Relaxed structures from a DFT study of Tc on Mg's site in MgO (Fm-3m)

They can include metastable forms, forms that only their symmetry keeps from distorting, and reference structures, such as a clean host or a free molecule. Many lattices were held, and may come from another functional. Learned potentials proposed many of the starting structures, and made any amorphous part.

A supercell with the defect (79 Mg, 80 O and 1 Tc atoms, charge -1), relaxed in r2SCAN:
160
Lattice="4.2038 8.4076 -8.4076 8.4076 8.4076 4.2038 8.4076 -8.4076 4.2038" pbc="T T T"
Mg 4.203 6.332 -6.332
O 6.306 6.305 -6.305
Mg 6.278 8.409 -6.332
O 8.421 8.408 -6.294
O 8.393 2.112 -4.205
Mg 10.536 2.075 -4.204
O 2.102 4.204 -4.204
Mg 4.201 4.207 -4.206
O 6.304 4.206 -4.204
Mg 8.409 4.201 -4.206
O 10.499 4.218 -4.204
O 4.203 6.295 -4.189
Mg 6.299 6.309 -4.208
O 8.405 6.306 -4.204
Mg 10.504 6.306 -4.205
O 6.314 8.408 -4.189
Mg 8.401 8.407 -4.208
O 10.511 8.408 -4.201
O 8.405 10.509 -4.204
Mg 10.504 10.508 -4.205
O 10.499 12.596 -4.204
O 12.611 14.565 -4.203
Mg 6.306 0 -2.102
O 8.393 0 -2.094
Mg 10.537 0.001 -2.13
O 2.103 2.103 -2.102
Mg 4.2 2.098 -2.095
O 6.306 2.104 -2.102
Mg 8.412 2.098 -2.108
O 10.509 2.103 -2.102
Mg 12.612 2.077 -2.129
O 14.713 2.103 -2.101
O 4.204 4.202 -2.1
Mg 6.306 4.204 -2.102
O 8.408 4.201 -2.104
Mg 10.514 4.2 -2.106
O 12.611 4.217 -2.091
Mg 14.709 4.2 -2.106
O 6.306 6.304 -2.102
Mg 8.407 6.3 -2.105
O 10.51 6.307 -2.104
Mg 12.61 6.306 -2.096
O 14.711 6.307 -2.102
Mg 16.819 6.309 -2.097
Mg 6.306 8.408 -2.101
O 8.411 8.408 -2.107
Mg 10.512 8.407 -2.103
O 12.614 8.407 -2.103
Mg 14.712 8.407 -2.105
Mg 8.407 10.515 -2.105
O 10.51 10.507 -2.104
Mg 12.61 10.508 -2.096
O 14.711 10.508 -2.102
Mg 16.819 10.506 -2.097
Mg 10.514 12.615 -2.107
O 12.611 12.596 -2.091
Mg 14.709 12.615 -2.106
O 12.611 0 -1.956
Mg 6.309 -2.107 0
O 8.407 -2.101 -0.003
Mg 10.514 -2.098 -0.004
O 2.248 0.001 0.001
Mg 4.232 0 0.002
O 6.311 0 0.003
Mg 8.412 0 -0.007
O 10.498 0 0.014
Mg 12.61 0 0.028
Mg 2.078 2.077 0
O 4.218 2.113 0.001
Mg 6.309 2.107 0
O 8.408 2.102 -0.003
Mg 10.515 2.098 -0.004
O 12.61 2.112 0.015
Mg 14.707 2.098 -0.003
Mg 4.203 4.201 0.003
O 6.307 4.206 0
Mg 8.41 4.207 0.002
O 10.51 4.204 0
Mg 12.609 4.201 -0.001
O 14.712 4.202 0
Mg 16.817 4.207 -0.002
Mg 6.313 6.31 0.004
O 8.409 6.295 -0.014
Mg 10.504 6.309 0.004
O 12.611 6.306 0.003
Mg 14.71 6.3 0
O 16.801 6.295 -0.001
Mg 18.943 6.332 0
Mg 8.41 8.408 -0.028
O 10.521 8.408 -0.014
Mg 12.607 8.407 0.006
O 14.707 8.407 -0.003
Mg 16.786 8.408 -0.002
O 18.77 8.408 -0.001
Mg 10.505 10.506 0.004
O 12.611 10.509 0.003
Mg 14.71 10.515 0
O 8.408 8.408 1.955
O 4.204 -4.204 2.102
Mg 6.31 -4.207 2.106
O 8.408 -4.189 2.091
Mg 10.505 -4.207 2.106
Mg 4.2 -2.098 2.097
O 6.308 -2.1 2.102
Mg 8.408 -2.101 2.096
O 10.509 -2.1 2.104
Mg 12.612 -2.107 2.105
Mg 6.307 0 2.104
O 8.405 0 2.103
Mg 10.507 0 2.103
O 12.608 0 2.108
Mg 4.201 2.099 2.098
O 6.308 2.1 2.102
Mg 8.409 2.101 2.096
O 10.509 2.1 2.104
Mg 12.612 2.107 2.106
O 14.713 2.104 2.102
O 4.204 4.204 2.102
Mg 6.31 4.207 2.106
O 8.408 4.189 2.091
Mg 10.505 4.207 2.107
O 12.611 4.206 2.104
Mg 14.713 4.204 2.102
O 16.815 4.206 2.1
O 6.306 6.305 2.101
Mg 8.408 6.332 2.13
O 10.51 6.305 2.102
Mg 12.607 6.309 2.109
O 14.713 6.304 2.102
Mg 16.819 6.31 2.095
O 18.916 6.305 2.102
Mg 10.483 8.408 2.13
O 12.625 8.408 2.094
O 8.409 -6.16 4.203
Mg 8.408 -4.176 4.203
O 10.52 -4.19 4.204
O 8.408 -2.095 4.204
Mg 10.515 -2.101 4.205
O 12.614 -2.102 4.204
Mg 8.408 0 4.204
O 10.508 0 4.201
Mg 12.618 0 4.208
O 14.705 0 4.189
O 8.408 2.094 4.204
Mg 10.515 2.101 4.205
O 12.614 2.101 4.204
Mg 14.72 2.098 4.208
O 16.816 2.113 4.19
Mg 8.407 4.174 4.204
O 10.52 4.189 4.204
Mg 12.609 4.207 4.207
O 14.715 4.202 4.204
Mg 16.818 4.201 4.206
Mg 10.482 6.333 4.205
O 12.625 6.295 4.205
Tc 8.407 8.406 4.203
O 12.597 0 6.294
Mg 14.742 0.001 6.332
O 14.713 2.103 6.305
Mg 16.817 2.075 6.333
